DFT results

orthorhombic Cu₂Tl₂SiS₄ in Ibam; r2SCAN meta-GGA; high-frequency dielectric constant ε∞ (r2SCAN): 8.45
cubic BiBa₃O in Pm-3m, (110) surface plane; r²SCAN+rVV10; WF: 2.57 eV
orthorhombic MgLaSi in Pnma, (101) surface plane; r2SCAN meta-GGA; WF: 2.65 eV
LaPdGa2 in Cmcm, no spin; r2SCAN meta-GGA; volume per atom: 20.6 Å^3/atom